DFT results

| crystal | space group | system | functional | remark | result |
|---|---|---|---|---|---|
| Cd<sub>3</sub>BeS<sub>4</sub> | I-42m, #121 | - | r²SCAN+rVV10 | - | volume per atom 21.8 Å3/atom |
| Zr<sub>2</sub>BN | I4<sub>1</sub>/amd, #141 | (100) facet | the study of adsorption in HSE06+D4 (starting from r²SCAN's structures) | - | energy change on hydrogen adsorption using the HSE06 hybrid functional with Grimme's D4 dispersion -0.95 eV |
| Fe<sub>7</sub>Ir | Im-3m, #229 | (110) facet | RPBE | - | DFT (RPBE) adsorption energy for O* -0.83 eV; DFT (RPBE) adsorption energy for C* 1.28 eV; ΔE_C* − ΔE_O* (RPBE) 2.114 eV |
| WC-type niobium nitride | P-6m2, #187 | (10-11) facet | r²SCAN+rVV10 | - | surface energy per unit area 3.39 J m⁻² |
| Sc<sub>3</sub>SnB | Pm-3m, #221 | - | r²SCAN | - | compression modulus 88 GPa |
| ordered Pb<sub>4</sub>Mg<sub>0.25</sub>Zn<sub>0.75</sub>TiNb<sub>2</sub>O<sub>12</sub> | Cm, #8 | - | r²SCAN | - | ΔE<sub>f</sub> -2.25 eV per atom |
| MnFe4 | Fmmm | (115) surface | r²SCAN | - | surface energy per unit area 2.21 J m⁻² |
| Sc3Bi2S | P-3m1 | (10-12) surface | r²SCAN | - | surface energy per unit area 0.45 J m⁻² |
| Nb<sub>3</sub>Te<sub>4</sub> | P6<sub>3</sub>/m, #176 | (10-10) facet | BEEF-vdW, on RPBE's structures | - | H adsorption energy (BEEF-vdW) -0.86 eV; BEEF-vdW adsorption energy of OH -2.21 eV; ΔE_H* − ΔE_OH* (BEEF-vdW) 1.36 eV |
| YAl<sub>3</sub>N<sub>4</sub> | Cm, #8 | Se interstitial defect (Se<sub>i</sub>) | r²SCAN | with the framework broken | interstitial selenium binding energy -1.73 eV |
| Cu16Cd8Sn7RuTe16S16 | Fmm2 | - | r²SCAN+rVV10 | - | net magnetization 0.00 μB per atom |
| Ra<sub>2</sub>IrO<sub>5</sub> | Pnma, #62 | - | r²SCAN+rVV10 | - | net magnetization 0.00 μB per atom |